Calculated properties

| compound | space group | system | functional | remark | defect formation energy [eV] |
|---|---|---|---|---|---|
| YCd<sub>2</sub>BiO<sub>6</sub> | R3 | neutral O self-interstitial (O<sub>i</sub>), supercell size: 30 atoms, reference: pure elements | vdW-DF2 | doubtful: it includes the strain energy of another functional's geometry | 1.73 |
| Co<sub>2</sub>Al<sub>3</sub>Si | Fd-3m | neutral Al-on-Si antisite defect (Al<sub>Si</sub>), supercell size: 24 atoms, reference: pure elements | mBEEF | doubtful: it includes the strain energy of another functional's geometry | -0.09 |
| RuNiAl<sub>12</sub> | Amm2 | neutral Al vacancy (V<sub>Al</sub>) (next to 10 Al and 1 Ni), supercell size: 42 atoms, reference: pure elements | PBEsol | - | -0.20 |
| Nb2WSe2Te4 | P3m1 | neutral Nb vacancy (site 2 of 2), 36-atom cell, from the pure elements | rVV10 | - | 1.86 |
| W<sub>3</sub>Si<sub>5</sub>C<sub>8</sub> | Cm | neutral W vacancy (V<sub>W</sub>) (site 2 of 3), supercell size: 32 atoms, reference: pure elements | r²SCAN | - | 1.97 |
| RbLiTe | P4/nmm | neutral Te vacancy (V<sub>Te</sub>), supercell size: 48 atoms, reference: pure elements | MACE-MPA-0 (machine-learned potential) | - | 3.64 |
| ordered Sn<sub>0.125</sub>Ge<sub>0.3125</sub>Si<sub>0.5625</sub> | P1 | neutral Si vacancy (V<sub>Si</sub>) (site 4 of 9), supercell size: 32 atoms, reference: pure elements | TPSS | doubtful: it includes the strain energy of another functional's geometry | 1.19 |
| In<sub>5</sub>Ga<sub>2</sub>Sn<sub>4</sub> | C2/m | neutral In vacancy (V<sub>In</sub>) (9-fold site), supercell size: 33 atoms, reference: pure elements | r²SCAN | doubtful | 0.39 |
| CaCO3-IIIb | P-1 | neutral Ca vacancy (8-fold site), 40-atom cell, from the pure elements | MACE-MPA-0 (machine-learned potential) | - | 8.47 |
| Ca<sub>3</sub>Mg<sub>3</sub>In<sub>2</sub> | P-62m | neutral In vacancy (V<sub>In</sub>), supercell size: 24 atoms, reference: pure elements | PET-OMAD-S (machine-learned potential) | - | 1.13 |
| Ga<sub>5</sub>Al<sub>2</sub>Sb<sub>7</sub> | P1 | neutral Sb-on-Ga antisite defect (Sb<sub>Ga</sub>) (site 2 of 3), supercell size: 28 atoms, reference: pure elements | HSE06 | doubtful: it includes the strain energy of another functional's geometry | 2.33 |
| HfTiGe2O8 | Imm2 | neutral O vacancy (site 2 of 4), 24-atom cell, from the pure elements | PBEsol | - | 4.21 |
| VWGeSi<sub>3</sub> | Amm2 | neutral Ge vacancy (Vac<sub>Ge</sub>), supercell size: 36 atoms, reference: pure elements | r²SCAN | - | 2.22 |
| In<sub>7</sub>AlPAs<sub>7</sub> | Pmm2 | neutral As vacancy (V<sub>As</sub>) (site 2 of 7), supercell size: 32 atoms, reference: pure elements | MACE-MPA-0 (machine-learned potential) | - | 1.91 |
| Mo<sub>3</sub>Ir<sub>2</sub>Cu<sub>3</sub> | R32 | neutral Cu vacancy (V<sub>Cu</sub>), supercell size: 32 atoms, reference: pure elements | r²SCAN | - | 0.82 |
| Zr<sub>2</sub>CuAs<sub>4</sub> | P-4m2 | neutral As vacancy (V<sub>As</sub>) (site 2 of 3), supercell size: 28 atoms, reference: pure elements | LDA | doubtful: it includes the strain energy of another functional's geometry | 0.83 |
| TiNiSi<sub>4</sub> | C2/m | neutral interstitial B atom (B<sub>i</sub>), supercell size: 36 atoms, reference: pure elements | HSE06 | doubtful: it includes the strain energy of another functional's geometry | 0.52 |
| Ca<sub>2</sub>AuNi<sub>3</sub>Ge<sub>4</sub> | P-4m2 | neutral Au-on-Ni antisite defect (Au<sub>Ni</sub>) (5-fold site), supercell size: 30 atoms, reference: pure elements | PBEsol | - | 0.45 |
| YPdSn | P31m | neutral Sn-on-Pd antisite defect (Sn<sub>Pd</sub>) (next to 3 Sn and 6 Y), supercell size: 27 atoms, reference: pure elements | HSE06 | doubtful: it includes the strain energy of another functional's geometry | 1.89 |
| Zr<sub>6</sub>SnBi<sub>2</sub> | P31m | neutral Bi-on-Zr antisite defect (Bi<sub>Zr</sub>) (4-fold site), supercell size: 27 atoms, reference: pure elements | r²SCAN+SOC | doubtful: it includes the strain energy of another functional's geometry | 2.64 |
| Mg4La2IrCu | Amm2 | neutral O interstitial, 24-atom cell, from the pure elements | PBEsol | - | -4.63 |
| HgZn<sub>5</sub>S<sub>6</sub> | P3m1 | neutral Zn vacancy (V<sub>Zn</sub>) (site 1 of 5), supercell size: 36 atoms, reference: pure elements | PET-OMAD-S+D3(BJ) (machine-learned potential) | - | 4.07 |
| HfRh4Ga3 | P4/mmm | neutral Rh-on-Ga antisite (site 1 of 3), 32-atom cell, from the pure elements | PET-MAD-S 1.6 (machine-learned potential) | - | 1.94 |
| RbKI<sub>2</sub>O<sub>6</sub> | Pm | neutral O vacancy (V<sub>O</sub>) (1-fold site), supercell size: 30 atoms, reference: pure elements | r²SCAN+D3(BJ)-ATM | - | 1.75 |
| InGa<sub>3</sub>PAs<sub>3</sub> | R3m | neutral P-on-Ga antisite defect (P<sub>Ga</sub>) (site 2 of 3), supercell size: 32 atoms, reference: pure elements | LDA | doubtful: it includes the strain energy of another functional's geometry | 2.14 |
| SnSi<sub>5</sub>C<sub>6</sub> | Pmm2 | neutral Si-on-C antisite defect (Si<sub>C</sub>) (site 1 of 4), supercell size: 48 atoms, reference: pure elements | r²SCAN | - | 3.95 |
| Pt<sub>2</sub>BiSe<sub>3</sub> | R-3m | neutral Bi vacancy (V<sub>Bi</sub>), supercell size: 48 atoms, reference: pure elements | r²SCAN+D3(BJ) | - | 0.10 |
| Sr3Zn8Ga3 | P-1 | neutral Zn interstitial, 28-atom cell, from the pure elements | HSE06 | doubtful: it includes the strain energy of another functional's geometry | 0.30 |
| Rb<sub>3</sub>KNa<sub>2</sub>Bi<sub>2</sub> | P3m1 | neutral interstitial Li atom (Li<sub>i</sub>), supercell size: 32 atoms, reference: pure elements | r²SCAN | - | 0.96 |
| Sr<sub>2</sub>Ir<sub>2</sub>InSi | P4mm | neutral Ir-on-In antisite defect (Ir<sub>In</sub>), supercell size: 24 atoms, reference: pure elements | LDA | doubtful: it includes the strain energy of another functional's geometry | 1.62 |
| Fe9O10 | P-1 | neutral O vacancy (site 3 of 5), 38-atom cell, Fe-rich | PBEsol | not the ground state | 0.65 |
| AcYTl2Se4 | P2/m | neutral Tl-on-Ac antisite, 32-atom cell, from the pure elements | r²SCAN | - | 5.63 |